First-principles data

| crystal | space group | functional | hole mass (harmonic mean over directions) [m_e] |
|---|---|---|---|
| orthorhombic MnAlSi | Pnma | r²SCAN | 0.914 |